Calculated properties

the reaction Rh(acac)(cod)* → Rh(acac)* + cod* on Rh(111) precovered with 7.6 O per nm² (1.57 nm² cell, acac: acetylacetonate, cod: 1,5-cyclooctadiene) was studied in RPBE//rev-vdW-DF2 (remark: the layer rearranges into a higher form than its reference, and a lower one may exist; the layer has a lower arrangement that the search missed; the search may have missed a lower arrangement of the layer; only an estimate, as no saddle converged; the reactant is unbound in this method, so this means little), where its intrinsic activation energy of the surface step, from the adsorbed reactant equals 1.01 eV.
the reaction Ru(EtCp)(dmpd)* → Ru(CH3C(CH2)CHC(CH2)CH2)(EtCp)* + H* on Ru(10-15) precovered with 5.9 NH per nm² (1.69 nm² cell, dmpd: 2,4-dimethylpentadienyl) was studied in r²SCAN+rVV10//rev-vdW-DF2 (remark: the same calculation in rev-vdW-DF2 missed its lab check on clean surfaces' barriers; the layer rearranges into a higher form than its reference, and a lower one may exist; the barrier may be far too high, as the path may not begin at the reactant's lowest pose; the search may have missed a lower arrangement of the layer), where its intrinsic activation energy of the surface step, from the adsorbed reactant equals 1.34 eV.
Within optB88-vdW//rev-vdW-DF2, the elementary step Si3H8* → SiH3SiHSiH3* + H* on CoSi2(111) (Si termination) with acac pre-adsorbed at 3.4 per nm² (1.49 nm² cell, acac: acetylacetonate) (remark: the same calculation in rev-vdW-DF2 missed its lab check on clean surfaces' barriers; the layer has a lower arrangement that the search missed; the barrier may be too high, as the path starts above the reactants' lowest state; the surface itself rearranges; the layer rearranges into a higher form than its reference, and a lower one may exist; the barrier may be too low, as DFT didn't follow the whole path) is found to have an intrinsic activation energy of the surface step, from the adsorbed reactant of 1.41 eV and an apparent activation energy relative to the gas-phase reactant of 0.90 eV.
CH3CH2CH3* → CH3CH2CH2* + H* on Ir(100) was studied in r²SCAN+rVV10//rev-vdW-DF2 (remark: the same calculation in rev-vdW-DF2 missed its lab check), where its intrinsic activation energy of the surface step, from the adsorbed reactant equals 0.30 eV and its apparent activation energy relative to the gas-phase reactant equals -0.28 eV.
the reaction SiH3OC(CH3)(CHC(CH3)(O))* → acac* + SiH3* on Ni/Si-terminated NiSi(010) (axes b < a < c) (acac: acetylacetonate) was studied in rev-vdW-DF2 (remark: this method missed its lab check; a lower, chelated state may have been missed), where its intrinsic activation energy of the surface step, from the adsorbed reactant equals 0.70 eV.
Within RPBE//rev-vdW-DF2, the reaction MoH2Cp2* → MoH2(cyclo[CCHCHCHCH])(Cp)* + H* on Si-terminated tetragonal MoSi2(112) precovered with 4.8 I per nm² (1.65 nm² cell) (remark: the surface itself rearranges; the layer rearranges into a higher form than its reference, and a lower one may exist; the reactant is unbound in this method, so this means little) is found to have an intrinsic activation energy of the surface step, from the adsorbed reactant of 1.23 eV.
the reaction CHC(C)CC* → CCCC* + CH* on Al/Ru-terminated RuAl(110) was studied in rev-vdW-DF2 (remark: this method missed its lab check), where its intrinsic activation energy of the surface step, from the adsorbed reactant equals 0.38 eV.
Within optB88-vdW//rev-vdW-DF2, the loss of one H atom from adsorbed HCOOH to the Mo(110) surface, leaving COOH* and H*, at a CH2CHCHCH2 precoverage of 1.8 per nm² (1.12 nm² surface supercell) (remark: the same calculation in rev-vdW-DF2 missed its lab check on clean surfaces' barriers; the layer has a lower arrangement that the search missed; the barrier may be too high, as the path starts above the reactants' lowest state) is found to have an intrinsic activation energy of the surface step, from the adsorbed reactant of 0.43 eV, a reverse activation energy relative to the separately adsorbed products of 1.01 eV and an ETS(covered) − ETS(clean), both relative to the gas phase of -0.03 eV.
surface decomposition of CH2N* to HCN* + H* on the Al termination of NiAl(100) was studied in RPBE//rev-vdW-DF2 (remark: the barrier may be too low, as DFT didn't follow the whole path), where its intrinsic activation energy of the surface step, from the adsorbed reactant equals 0.72 eV.
Within r²SCAN+rVV10//rev-vdW-DF2, the reaction SiCl4* → SiCl3* + Cl* on Si-terminated C54-TiSi2(111) precovered with 3.3 (Cp) per nm² (1.82 nm² surface supercell) (remark: the same calculation in rev-vdW-DF2 missed its lab check on clean surfaces' barriers) is found to have an intrinsic activation energy of the surface step, from the adsorbed reactant of 1.43 eV and an apparent activation energy relative to the gas-phase reactant of 1.00 eV.
Within r²SCAN+rVV10//rev-vdW-DF2, surface decomposition of NiI2* to NiI* + I* on the Al termination of Ni2Al3(10-11) (remark: the same calculation in rev-vdW-DF2 missed its lab check) is found to have an intrinsic activation energy of the surface step, from the adsorbed reactant of 0.18 eV.